First-principles data

Q: What does optB88-vdW//rev-vdW-DF2 give for the reaction Co(CH2CHCH2)(CO)3* → Co(CH2CHCH2)(CO)2* + CO* on Co/Si-terminated CoSi(100) precovered with 3.8 CO per nm² (supercell area of 1.56 nm²) (remark: this method puts whole depositions too far uphill; an adsorbed state may be short-lived)?
A: The reaction energy (each species adsorbed separately) is -1.79 eV.